Simulation summary

## near-interface Si dangling bond with three Si back-bonds at SiO2/Si(001) in model 3, 0.8 Å into the Si from interface 2, total charge 0, reaction: Si• + H2O → Si-OH + H
LC-ωPBE + transition-state theory with a kT/h prefactor results
remark: one path at one site in one model; the bonds that change differ from those named; the released atom ends up bonded, not free; the reactants have a lower arrangement; not checked against measurements
lg(kf/s⁻¹), ZPE-corrected, at 125 °C: 4.1
lg(kf/s⁻¹), ZPE-corrected, at 400 °C: 8.0